DFT results

[DFT-r2SCAN] ZrN in Fm-3m, F trapped at a vacancy of Zr, F next to 3 Zr and 4 N: nearest F–Zr separation = 2.18 Å, nearest F–N separation = 2.23 Å, F–vacancy distance (vacancy on the nearest ideal Zr site) = 1.37 Å